Simulation summary

HSE06 on r2SCAN geometries run on amorphous InGaZnO4 generated with a cooling rate of 270 K/ps, O atom (bonded to 2 In and 2 Ga at 1.92 to 2.38 Å), non-defective cell, melt-quench realization 5 (remark: such values missed their lab check; a learned potential made the glass) finished: C_Q (e²qQ/h) of ¹⁷O = -2.42 MHz